crystal & system & functional & electron affinity [eV] \\
\hline
Sb$_{2}$Se$_{3}$ (diantimony triselenide) & two-dimensional crystal & DFT-LDA & 4.58 \\